Simulation summary

ωB97M-V/SMD//B3LYP-D4 with 12 explicit outer waters and a learned potential's vibrations run on the aqueous conversion of [ReO3(C2H4O2)(OH)] (trigonal bipyramidal, singlet, ligand bound by 1 carboxyl O, protonated at carboxyl O) to [ReO3(C2H3O2)(H2O)] (octahedral, singlet, ligand bound by 2 carboxyl O), balanced by liquid water; ligand, in any protonation state: acetate (remark: not checked against measurements; unsure by about 10 kJ/mol) finished: standard Gibbs energy change at 25 °C = 4.0 kJ/mol
ωB97M-V/SMD//B3LYP-D4 with 12 explicit outer waters and a learned potential's vibrations run on aqueous conversion of [AsO3(H3SiO4)]²⁻ (tetrahedral, singlet, ligand bound by 1 O, protonated at O ×3) to [AsO2(H2SiO4)(OH)]²⁻ (tetrahedral, singlet, ligand bound by 1 O, protonated at O ×2), balanced by liquid water; ligand, in any protonation state: silicate (remark: not checked against measurements; unsure by about 10 kJ/mol) finished: standard Gibbs energy change at 25 °C = 15.0 kJ/mol
ωB97M-V/SMD//B3LYP-D4 with 12 explicit outer waters and a learned potential's vibrations run on aqueous conversion of [Zr(C2H3O2)(OH)2(H2O)5]⁺ (dodecahedral, singlet, ligand bound by 1 carboxyl O) to [Zr(C2H3O2)(OH)2(H2O)3]⁺ (octahedral, singlet, ligand bound by 1 carboxyl O), balanced by liquid water; ligand, in any protonation state: acetate (remark: not checked against measurements; unsure by about 10 kJ/mol) finished: standard Gibbs energy change at 25 °C = 14.0 kJ/mol
ωB97M-V/SMD//B3LYP-D4 with no outer waters run on aqueous conversion of [Ag(C10H12N2O8)(H2O)]³⁻ (roughly trigonal bipyramidal, singlet, ligand bound by 2 amine N and 2 carboxyl O) to [Ag(C10H12N2O8)]³⁻ (trigonal prismatic, singlet, ligand bound by 2 amine N and 4 carboxyl O), balanced by liquid water; ligand, in any protonation state: ethylenediaminetetraacetate (remark: not checked against measurements) finished: standard Gibbs energy change at 25 °C = -9.1 kJ/mol
PBE0-D3(BJ)/SMD//B3LYP-D4 with no outer waters run on aqueous conversion of [ScCl(H2O)5]²⁺ (octahedral, singlet) to [ScCl(H2O)7]²⁺ (square antiprismatic, singlet), balanced by liquid water (remark: not checked against measurements) finished: standard Gibbs energy change at 25 °C = 29.2 kJ/mol
r²SCAN-D4/SMD//B3LYP-D4 with no outer waters run on the aqueous conversion of [WO2(C4H3O5)(OH)]²⁻ (distorted octahedral, singlet, ligand bound by 1 alcohol O and 2 carboxyl O) to [WO2(C4H3O5)(OH)(H2O)]²⁻ (octahedral, singlet, ligand bound by 1 alcohol O and 1 carboxyl O), balanced by liquid water; ligand, in any protonation state: L-malate (remark: not checked against measurements) finished: standard Gibbs energy change at 25 °C = 16.2 kJ/mol
LC-ωPBE-D3(BJ)/SMD//B3LYP-D4 with no outer waters run on aqueous conversion of [Mg(C2H3O2)(OH)(H2O)4] (octahedral, singlet, ligand bound by 1 carboxyl O) to [Mg(C2H3O2)(OH)(H2O)2] (trigonal bipyramidal, singlet, ligand bound by 2 carboxyl O), balanced by liquid water; ligand, in any protonation state: acetate (remark: not checked against measurements) finished: standard Gibbs energy change at 25 °C = -2.9 kJ/mol
PBE0-D3(BJ)/SMD//B3LYP-D4 with no outer waters run on the aqueous conversion of [Pb(C6H4O7)(H2O)]²⁻ (distorted seesaw, singlet, ligand bound by 1 alcohol O and 2 carboxyl O) to [Pb(C6H5O7)(OH)(H2O)]²⁻ (square pyramidal, singlet, ligand bound by 1 alcohol OH and 2 carboxyl O, protonated at coordinated alcohol O), balanced by liquid water; ligand, in any protonation state: citrate (remark: not checked against measurements) finished: standard Gibbs energy change at 25 °C = 20.0 kJ/mol
ωB97M-V/SMD//B3LYP-D4 with no outer waters run on the aqueous conversion of [RuO(SO4)(H2O)4] (octahedral, triplet, ligand bound by 1 sulfuryl O) to [Ru(SO4)(OH)2(H2O)3] (octahedral, singlet, ligand bound by 1 sulfuryl O), balanced by liquid water; ligand, in any protonation state: sulfate (remark: not checked against measurements) finished: standard Gibbs energy change at 25 °C = 22.1 kJ/mol
PBE0-D3(BJ)/SMD//B3LYP-D4 with no outer waters run on the aqueous conversion of [Ta(C9H6NO)(OH)4] (distorted octahedral, singlet, ligand bound by 1 phenolic O and 1 ring N) to [TaO(C9H6NO)(OH)2] (square pyramidal, singlet, ligand bound by 1 phenolic O and 1 ring N), balanced by liquid water; ligand, in any protonation state: 8-hydroxyquinolinate (remark: not checked against measurements) finished: standard Gibbs energy change at 25 °C = 14.6 kJ/mol
ωB97M-V/SMD//B3LYP-D4 with 12 explicit outer waters and a learned potential's vibrations run on the aqueous conversion of [Sn(SO4)2(H2O)2]²⁻ (seesaw, singlet, ligand bound by 2 sulfuryl O) to [Sn(SO4)2(H2O)3]²⁻ (square pyramidal, singlet, ligand bound by 2 sulfuryl O), balanced by liquid water; ligand, in any protonation state: sulfate (remark: not checked against measurements; unsure by about 10 kJ/mol) finished: standard Gibbs energy change at 25 °C = 6.0 kJ/mol
PBE0-D3(BJ)/SMD//B3LYP-D4 with no outer waters run on the aqueous conversion of [Co(C2H3N3)2(H2O)4]³⁺ (octahedral, singlet, ligand bound by 2 ring N, protonated at ring N ×2) to [Co(C2H3N3)(C2H4N3)(OH)(H2O)3]³⁺ (octahedral, quintet, ligand bound by 2 ring N, protonated at ring N ×3), balanced by liquid water; ligand, in any protonation state: 1,2,4-triazole (remark: not checked against measurements) finished: standard Gibbs energy change at 25 °C = 32.0 kJ/mol